Calculated properties

Within optB88-vdW//rev-vdW-DF2, Cl loss from MoO2Cl2* to give MoO2Cl* and Cl* on the Si-terminated (112) facet of tetragonal-phase MoSi2 already carrying 7.3 O adatoms per nm² (1.24 nm² cell) (remark: the same calculation in rev-vdW-DF2 missed its lab check on clean surfaces' barriers; the layer has a lower arrangement that the search missed; the surface itself rearranges; may include a further rebuilding of the surface; the clean surface's value is doubtful) is found to have a transition-state destabilisation relative to the clean surface, both energies referenced to the gas (positive = less stable) of -0.53 eV.

Within r²SCAN on HSE06 geometries, interstitial Ta in beta-Si3N4 (P63/m) (charge +2, spin 3/2, about S6 symmetry, nucleus: Si with 4 N at 1.72 to 1.74 Å, 4.55 Å from the atom with the most spin, mean of 6 alike) (remark: the isotropic part lacks core polarization) is found to have a Si-29 contact hyperfine constant of -0.43 MHz and an A_dip(²⁹Si) (A∥ = A_iso + 2A_dip) of 0.13 MHz.

the surface reaction Mo(NH)Cl2(ads) → MoCl2(ads) + NH(ads) on Mo/N-terminated β-Mo2N(001) was studied in harmonic transition-state theory on r²SCAN+rVV10//rev-vdW-DF2 (remark: the same calculation in rev-vdW-DF2 missed its lab check on barriers), where its log10 of the forward rate constant in s⁻¹ at 200 °C equals 1.3, its log10 of the forward rate constant in s⁻¹ at 300 °C equals 3.2, its log10 of the forward rate constant in s⁻¹ at 400 °C equals 4.6 and its log10 of the reverse rate constant in s⁻¹ at 300 °C, per site at unit coverages equals 3.5.

Within optB88-vdW//rev-vdW-DF2, the reaction Ni(tmeda)Cl2* → Ni(CH3N(CH3)CH2CHN(CH3)CH3)Cl2* + H* on Al/Ni-terminated NiAl(110) precovered with 12.2 Al per nm² (1.64 nm² cell, tmeda: tetramethylethylenediamine) (remark: the same calculation in rev-vdW-DF2 missed its lab check on clean surfaces' barriers; the surface itself rearranges; only an estimate, as no saddle converged) is found to have a TS energy vs. gas-phase reactant of -1.24 eV.

O on As's site with added H near the interface of Al2O3 on As-terminated In0.5Ga0.5As(001) (4.4 Å into the In0.5Ga0.5As from interface 1, the upper As-terminated (001) face of In0.5Ga0.5As against Al2O3) was studied in HISS (remark: one site in one model; a metastable level in HSE06; the same calculation in HSE06 missed its lab check), where its Et − Ev (+1/0), In0.5Ga0.5As equals 0.41 eV.

the gas-phase DI channel e⁻ + NHBr2 → 2e⁻ + NBr2⁺ + H was studied in CCSD(T)//ωB97X-D3(BJ) (remark: not checked against measurements), where its thermochemical threshold at 0 K equals 13.02 eV.

The reaction O-H* + SnMe(NMe2)3 → O-SnMe(NMe2)2* + HNMe2 (first ligand exchange) on hydroxylated β-Ga2O3(010) with 5.8 terminal and 5.8 bridging OH/nm² (1.37 nm² cell) was studied in RPBE//r²SCAN+rVV10 (remark: not checked against measurements), where its precursor-state adsorption energy before reaction (negative = bound) equals 0.21 eV, its reaction energy ΔE, separated reactants → separated products equals 0.28 eV, its reaction energy ΔE, separated reactants → separated products, at the most favorable site found equals 0.78 eV, its energy of reaction from isolated reactants to adsorbed products, before any product desorbs equals 0.56 eV and its E_des (product) equals -0.28 eV.

Within r2SCAN, β-Ga2O3 (C2/m) with Sn on 2.5% of the Ga sites (9.5×10²⁰ cm⁻³) (periodic array of neutral dopants, site beside 6 O, at the undoped r2SCAN lattice, no spin-orbit coupling) (remark: not checked against measurements) is found to have a Fermi level position above the CBM (pristine host, same electron density, compensating jellium) of 1.046 eV.

The reaction Ru(EtCp)2 → C14H17Ru* + H* (by C-H scission; Ru(EtCp)2 = bis(ethylcyclopentadienyl)ruthenium) at a full inhibitor layer of ethanol (bound by EtOH → C2H5O* + ½ H2; 6.7 per nm²) on pristine W(110) (1.48 nm² cell, gas at 10 Pa) was studied in transition-state theory on r²SCAN+rVV10 (remark: not checked against measurements; an unconfirmed saddle; with estimated vibrations), where its Arrhenius activation energy of the reaction from the adsorbed state at 250 °C equals 1.87 eV, its log10 of the pre-exponential factor for the reaction from the adsorbed state in s⁻¹ at 250 °C equals 12.6, its log10 k_fwd (k_fwd in s⁻¹, adsorbed reactant) at 250 °C equals -5.4, its log10(k_−1/s⁻¹) for the reverse step at 250 °C equals 9.3 and its log10 γ (γ = reaction probability per collision) at 250 °C equals -18.5.

the gas-phase reaction Hf(NMe2)3(NEt2) → HfH(NMe2)3 + EtN=CHMe was studied in PBE0-D3(BJ) (remark: not checked against measurements; the saddle lies below the separated products), where its one-step activation enthalpy at 298 K equals 162.4 kJ/mol and its entropy change from reactants to transition state at 298 K and 1 bar, one step equals -15 J/(mol K).

An O atom (neighbours Ga at 1.88 Å (which has 4 O), Ga at 1.90 Å (4 O), Zn at 1.96 Å (4 O); 3.41 Å from the defect) at an O vacancy holding one H (charge +1; as H on metal; the missing O was bonded to 1 In, 1 Ga and 2 Zn; nearest metals Ga at 1.8 Å, Zn at 1.9 Å, In at 2.4 Å, Zn at 2.6 Å and Ga at 3.6 Å) in amorphous phase of In-Ga-Zn-O with 1:3:2 cation stoichiometry was studied in HSE06 on r²SCAN geometries (remark: such values missed their lab check; a learned potential made the glass), where its electric quadrupole coupling constant C_Q of the O-17 nucleus equals 3.79 MHz and its ηQ equals 0.46.

scission of surface-bound Ti(HF)NF into surface-bound TiNF and HF on the N/Ti termination of TiN(100) was studied in harmonic transition-state theory on RPBE//rev-vdW-DF2 (remark: freeing the products takes more than this barrier; a reactant or product has no intact minimum), where its log10 of the forward rate constant in s⁻¹ at 200 °C equals 9.8, its log10 of the forward rate constant in s⁻¹ at 300 °C equals 10.3 and its log10 of the forward rate constant in s⁻¹ at 400 °C equals 10.7.

A C atom (bonded to H and 2 N) of intact adsorbed imidazole on Mo(110) slab with a p(2×1) array of O adatoms in threefold-coordinated hollows (½ monolayer) (coverage 0.89 per nm²) was studied in r²SCAN on r²SCAN+rVV10 geometries (remark: at best metastable, as a reacted form is lower), where its Q_Bader of C (ground state) equals 1.04 e, its final-state Bader charge of C, including the core-hole charge equals -0.28 e and its Bader electrons gained by the adsorbate upon core-hole creation (overestimates the charge transfer) equals 0.81.

Within r²SCAN+rVV10, polar orthorhombic (Pca21) ZrO2 with Gd on 6.25% of the cation sites and Ta on 6.25% of the cation sites (stress-free, one quasi-random Zr28Gd2Ta2O64 cell, uniform polarization reversal with oxygen crossing the cation planes, through Pbcm) is found to have an average anion displacement relative to the cations of 0.701 Å and a path-averaged effective charge of an anion of -2.02 e.

A Ga atom (neighbours O at 1.86, 1.86, 1.91 and 1.92 Å; nearest metal Ga at 2.97 Å; 5.27 Å from the defect) at an O vacancy (charge +1; the missing O was bonded to 1 In and 2 Zn; nearest metals Zn at 1.7 Å, In at 2.2 Å, Zn at 2.3 Å, Zn at 3.7 Å and In at 4.0 Å) in InGaZnO4 (amorphous, low density, 5.24 g/cm³) was studied in LAK on r²SCAN geometries (remark: a learned potential made the glass; this form is never the stable one in HSE06), where its s-orbital spin population in the atom's PAW sphere equals 0.001 electrons, its spin-up minus spin-down p occupancy of the atom's PAW sphere equals 0.001 electrons and its d spin density integrated over the atom's PAW sphere equals 0.001 electrons.

Lu6Ni2Sn (No. 71) (r2SCAN structure, axes a < b < c) was studied in r²SCAN + spin-orbit coupling + Boltzmann transport with a constant relaxation time (remark: the same calculation in r2SCAN missed its lab check on Hall coefficients for a constant mean free path), where its weak-field ordinary Hall coefficient at 295 K with the magnetic field along the a axis equals -1.76 ×10⁻¹⁰ m³/C, its ordinary Hall effect (OHE) coefficient in a weak b-axis magnetic field at 295 K (negative for electrons) equals 4.76 ×10⁻¹⁰ m³/C, its RH (ordinary, B → 0, B ∥ c, T = 295 K, negative if electron-like) equals 11.3 ×10⁻¹⁰ m³/C and its directional mean of the ordinary Hall coefficient for ωcτ ≪ 1 at 295 K (RH < 0 for electrons) equals 4.78 ×10⁻¹⁰ m³/C.